| Compound | Space group | Functional | Result |
|---|---|---|---|
| K2CuMnS4 | Fddd | r²SCAN | electron mass (along b) 0.56 m_e; electron mass (along c) 1.3 m_e; electron mass (along a) 3.0 m_e |
| C8H10F3N3O4 | P1 | r2SCAN+rVV10 | electron mass (at 3° from [1−10]) 12 m_e; electron mass (at 28° from the normal to the bc plane) 17 m_e |
| C16H13NO2 | P-1 | r2SCAN+rVV10 | electron mass (at 6° from a) 2.7 m_e; electron mass (at 8° from b) 4.9 m_e; electron mass (at 5° from the normal to the ab plane) 25 m_e |
| GaCr3S5 | P1 | r²SCAN | electron mass (at 24° from [1−10]) 3.3 m_e; electron mass (at 28° from [110]) 4.8 m_e; electron mass (at 5° from the normal to the ab plane) 7.2 m_e |
| Ac2GeI2 | R-3m | r2SCAN+rVV10 | electron mass (in the ab plane) 0.32 m_e |
| Cs2Pr2NpSe6 | C2/m | r2SCAN+rVV10 | electron mass (along a) 3.4 m_e; electron mass (along b) 4.3 m_e |
| Pb3Zn3PoO6(PO4)2 | P321 | r²SCAN | electron mass (in the ab plane) 23 m_e; electron mass (along c) 19 m_e |
| AgCl2F2 | P4/mbm | r2SCAN+rVV10 | electron mass (in the ab plane) 1.8 m_e; electron mass (along c) 26 m_e |